* isolated system of one neutral neon atom and one neutral sulfur atom, lowest electronic state found, relative to the separate atoms: scalar-relativistic PBE0 (remark: not checked against measurements) interaction energy at a separation of 0.1 Å 11830.2 eV, interaction energy at a separation of 0.125 Å 8306.5 eV, interaction energy at a separation of 0.15 Å 6132.5 eV, interaction energy at a separation of 0.2 Å 3630.8 eV, interaction energy at a separation of 0.25 Å 2288.4 eV, interaction energy at a separation of 0.3 Å 1516.9 eV
* isolated system of one neutral potassium atom and one neutral calcium atom, lowest electronic state found, relative to the separate atoms: scalar-relativistic CCSD(T) (remark: not checked against measurements) interaction energy at a separation of 0.2 Å 7444.8 eV, interaction energy at a separation of 0.25 Å 4806.1 eV, interaction energy at a separation of 0.3 Å 3194.7 eV, interaction energy at a separation of 0.35 Å 2190.7 eV, interaction energy at a separation of 0.4 Å 1561.3 eV, interaction energy at a separation of 0.45 Å 1148.7 eV
* Fe + Fe system (two neutral atoms in free space), lowest electronic state found, relative to the separate atoms: scalar-relativistic Hartree-Fock (remark: not checked against measurements) interaction energy at a separation of 0.25 Å 7372.9 eV, interaction energy at a separation of 0.3 Å 4741.0 eV, interaction energy at a separation of 0.35 Å 3221.2 eV, interaction energy at a separation of 0.4 Å 2287.0 eV, interaction energy at a separation of 0.45 Å 1599.8 eV, interaction energy at a separation of 0.5 Å 1111.4 eV
* an isolated pair of neutral Mg and Y atoms, lowest electronic state found, relative to the separate atoms: scalar-relativistic PBE0 (remark: not checked against measurements) interaction energy at a separation of 1.8 Å 6.705 eV, interaction energy at a separation of 2 Å 3.673 eV, interaction energy at a separation of 2.2 Å 1.887 eV, interaction energy at a separation of 2.4 Å 0.853 eV, interaction energy at a separation of 2.6 Å 0.310 eV, interaction energy at a separation of 2.8 Å 0.081 eV
* isolated system of one neutral magnesium atom and one neutral osmium atom, lowest electronic state found, relative to the separate atoms: scalar-relativistic CCSD(T) (remark: not checked against measurements; lacks spin-orbit coupling, which matters here) interaction energy at a separation of 1.6 Å 9.092 eV, interaction energy at a separation of 1.8 Å 3.956 eV, interaction energy at a separation of 2 Å 1.256 eV, interaction energy at a separation of 2.2 Å -0.063 eV, interaction energy at a separation of 2.4 Å -0.556 eV
* an isolated pair of neutral Cr atoms, lowest electronic state found, relative to the separate atoms: scalar-relativistic PBE0 (remark: not checked against measurements) interaction energy at a separation of 0.2 Å 10709.7 eV, interaction energy at a separation of 0.25 Å 6563.3 eV, interaction energy at a separation of 0.3 Å 4196.5 eV, interaction energy at a separation of 0.35 Å 2812.9 eV, interaction energy at a separation of 0.4 Å 1974.8 eV, interaction energy at a separation of 0.45 Å 1439.8 eV
* isolated system of one neutral carbon atom and one neutral sulfur atom, lowest electronic state found, relative to the separate atoms: scalar-relativistic CCSD(T) (remark: not checked against measurements; the basis may hold a barely bound electron too tightly) interaction energy at a separation of 0.15 Å 3815.7 eV
* isolated system of one neutral helium atom and one neutral rhenium atom, lowest electronic state found, relative to the separate atoms: scalar-relativistic CCSD(T) (remark: not checked against measurements; less sure, as one determinant describes the pair poorly) interaction energy at a separation of 0.1 Å 9244.3 eV
* an isolated pair of neutral Rb and Sb atoms, lowest electronic state found, relative to the separate atoms: scalar-relativistic LDA (remark: not checked against measurements) interaction energy at a separation of 2.2 Å 1.960 eV, interaction energy at a separation of 2.4 Å 0.643 eV, interaction energy at a separation of 2.6 Å -0.362 eV, interaction energy at a separation of 2.8 Å -0.905 eV, interaction energy at a separation of 3 Å -1.344 eV
* isolated system of one neutral ruthenium atom and one neutral thallium atom, lowest electronic state found, relative to the separate atoms: scalar-relativistic r2SCAN (remark: not checked against measurements) interaction energy at a separation of 0.9 Å 459.1 eV, interaction energy at a separation of 1 Å 288.6 eV
* isolated system of one neutral potassium atom and one neutral lutetium atom, lowest electronic state found, relative to the separate atoms: scalar-relativistic r2SCAN (remark: not checked against measurements) interaction energy at a separation of 0.7 Å 573.1 eV, interaction energy at a separation of 0.8 Å 349.0 eV, interaction energy at a separation of 0.9 Å 217.4 eV, interaction energy at a separation of 1 Å 140.3 eV, interaction energy at a separation of 1.1 Å 92.41 eV, interaction energy at a separation of 1.2 Å 62.40 eV
* isolated system of one neutral phosphorus atom and one neutral selenium atom, lowest electronic state found, relative to the separate atoms: scalar-relativistic CCSD(T) (remark: not checked against measurements) interaction energy at a separation of 0.45 Å 1379.0 eV, interaction energy at a separation of 0.5 Å 1037.8 eV, interaction energy at a separation of 0.6 Å 580.0 eV, interaction energy at a separation of 0.7 Å 336.5 eV, interaction energy at a separation of 0.8 Å 208.6 eV, interaction energy at a separation of 0.9 Å 135.8 eV